LAK on r2SCAN geometries run on amorphous InZnO_x (In/Zn = 5/1), In atom (bonded to 5 O at 2.08 to 2.42 Å), undefected host, quenched structure no. 3 (remark: such values missed their lab check, which had only other elements; a learned potential made the glass) finished: quadrupole coupling C_Q of ¹¹⁵In = -131 MHz
harmonic transition-state theory on r2SCAN+rVV10//rev-vdW-DF2 run on reaction Ir(EtCp)(chd)* + O* → Ir(chd)* + cyclo[C(CH2CH3)(O)CHCHCHCH]* on Ir(100), chd: 1,3-cyclohexadiene (remark: the same calculation in rev-vdW-DF2 missed its lab check on barriers; an adsorbed state has a lower form, perhaps behind a barrier; DFT didn't follow the whole path) finished: log10 of the forward rate constant in s⁻¹ (200 °C, per site at unit coverages) = 9.9, log10 of the forward rate constant in s⁻¹ (300 °C, per site at unit coverages) = 10.3, log10 of the forward rate constant in s⁻¹ (400 °C, per site at unit coverages) = 10.6
r2SCAN meta-GGA run on c-elemental silicon, Zn on a lattice site complexed with Co at an interstitial site (Zn(Si)–Co(i)), global-minimum configuration found for each charge state (remark: the spin is unsure) finished: lowest principal value of the elastic dipole (positive if it expands the crystal) (charge 0) = -3.9 eV, middle principal value of the elastic dipole (positive if it expands the crystal) (charge 0) = 2.3 eV, highest principal value of the elastic dipole (positive if it expands the crystal) (charge 0) = 6.2 eV
HSE06 ΔSCF on r2SCAN+rVV10 geometries run on α-cristobalite SiO2(101) with 4.9 single silanols per nm², C atom (in a molecule with no bond to the surface; bonded to O and 2 C; one of 4 alike) of intact adsorbed Ni(acac)2, coverage 0.61 per nm² (remark: not checked against measurements; less sure, as electrons probably drifted into a level that the hole pulls down) finished: core-level C 1s binding-energy shift (relative to C bonded to O and 2 C in gaseous Ni(acac)2) = 0.62 eV